| formula | space group | theory | volume per atom [Å^3/atom] |
|---|---|---|---|
| In2GaN3 | P-3m1 | PET-OMAD-S (machine-learned potential) | 11.5 |